Computed values

According to rev-vdW-DF2//r2SCAN+rVV10, MoO2Cl2 adsorbed on a full inhibitor layer of butylphosphonic acid (bound by BuPO3H2 → PC4H10O3* + ½ H2; 5.4 per nm²) on bare (111) face of copper (1.48 nm² cell) (remark: not checked against measurements) has a molecular adsorption energy (negative if bound) of -0.30 eV.